Computed values

PET-OMat-S (machine-learned potential) predicts that BaSrMgIn [No. 216] has a shear modulus (Hill average) of 14.24 GPa, a Young's modulus (Hill average) of 35.37 GPa, an elastic constant C11 of 33.36 GPa, an elastic constant C12 of 17.63 GPa, an elastic constant C44 of 21.17 GPa and a Poisson's ratio (Hill average) of 0.242.

DFT-PBEsol gives Cs<sub>2</sub>Te<sub>5</sub> [No. 12] a shear modulus (Hill average) of 8.79 GPa, a Young's modulus (Hill average) of 22.62 GPa, a Poisson's ratio (Hill average) of 0.287, a longitudinal speed of sound in a polycrystal of 2.347 km/s and a transverse speed of sound in a polycrystal of 1.284 km/s.

mTASK predicts that Ag3Ga3S3Te2Se [P31m] has a density of states within about 0.4 eV of the Fermi level of 0.416 states/eV per atom.

rVV10 gives SnPS<sub>3</sub> [No. 148] (uniaxially strained by -3% along [11-20], zero transverse strain) (remark: without LO-TO splitting) a highest zone-center phonon of 529 cm⁻¹.